Simulation summary

## Ga4AlInN2As4 (P1)
r2SCAN+rVV10 results
remark: doubtful: it includes the strain energy of another functional's geometry
Ga2AlNAs2–Ga2InNAs2 mixing energy (Cm endmembers as reference): 6.534 meV per atom